## Ga2ZnLa3 (space group P4/mmm)
PET-MAD-S 1.6 (machine-learned potential) results
elastic stiffness c44: 20.39 GPa
Poisson's ratio from the Hill-averaged bulk and shear moduli: 0.381
longitudinal sound velocity v_l (polycrystalline): 3.148 km s⁻¹
polycrystalline transverse sound velocity: 1.380 km s⁻¹
θ_D from elastic constants: 155.2 K

## Sc4CaSrO8 (space group F-43m)
r2SCAN0 results
computed VBM–CBM gap: 6.56 eV

## PbNa2OTe (space group P4/mmm)
evGW0@r2SCAN results
photon energy at which the absorption coefficient reaches 10 μm⁻¹: 0.997 eV
reflectance (589 nm): 38.03 %
refractive index at 589 nm: 3.850
optical extinction coefficient at a wavelength of 589 nm: 1.153
refractive index at 193 nm: 1.625
optical extinction coefficient at a wavelength of 193 nm: 1.360

## Ni3PtSi8 (space group Pm-3m)
r2SCAN results
atomic volume: 13.8 A^3/atom

## B3N2P (space group R32)
TPSS results
direction-averaged hole mass m_h (harmonic mean): 0.879 m₀

## Pb3CGe2 (space group I-4m2)
r2SCAN results
ΔE_f: 0.74 eV per atom

## InHgTlCl6 (space group P312)
r2SCAN results
atomic volume: 30.9 A^3/atom

## InZr2Ti (space group P4/mmm)
PET-MAD-S 1.6 (machine-learned potential) results
Hill shear modulus: 33.28 GPa
Hill-averaged Young's modulus: 88.53 GPa
elastic stiffness c11: 142.1 GPa
elastic stiffness c12: 44.47 GPa
elastic stiffness c13: 71.06 GPa
elastic stiffness c33: 125.4 GPa